{"compound": "amorphous InGaZnO4 of low density (5.24 g/cm³)", "system": "In atom (bonded to 5 O at 2.00 to 2.33 Å), defect-free, quenched sample 1", "method": "r2SCAN with semicore states", "remark": "such values missed their lab check, which had only other elements; a learned potential made the glass", "¹¹⁵In quadrupolar coupling constant C_Q [MHz]": 376}